First-principles data

non-crystalline Ga-Zn oxide of metal composition Ga:Zn = 5:1, O atom (bonded to 2 Ga and 1 Zn; 2.94 Å from the defect) at an O vacancy (charge +2; the missing O was bonded to 2 Ga and 1 Zn; nearest metals Ga at 2.1 Å, Ga at 2.5 Å, Zn at 2.6 Å, Ga at 2.9 Å and Ga at 3.3 Å) by r²SCAN (remark: such values missed their lab check; a learned potential made the glass; includes a lasting rearrangement of the glass) → quadrupole coupling C_Q of ¹⁷O 6.13 MHz, field-gradient asymmetry η 0.23
amorphous indium gallium zinc oxide with an atomic ratio of In:Ga:Zn = 10:1:1, O atom (bonded to 4 In; 2.93 Å from the defect) at an O vacancy holding one H (charge +1; as H on metal; the missing O was bonded to 4 In; nearest metals In at 2.1 Å, In at 2.1 Å, In at 2.5 Å, In at 2.9 Å and Zn at 3.7 Å) by LAK on r2SCAN geometries (remark: such values missed their lab check; a learned potential made the glass) → quadrupole coupling C_Q of ¹⁷O 2.18 MHz